According to LAK on r2SCAN geometries, a Zn atom (bonded to 4 O; 2.88 Å from the defect) at interstitial H (charge +1; as a hydroxyl; nearest metals Ga at 2.4 Å, Ga at 2.6 Å, Zn at 2.7 Å, Zn at 2.9 Å and In at 3.2 Å) in low-density a-InGaZnO4 model with ρ = 4.75 g·cm⁻³ (remark: such values missed their lab check; a learned potential made the glass) has a quadrupole coupling C_Q of ⁶⁷Zn of -26.0 MHz.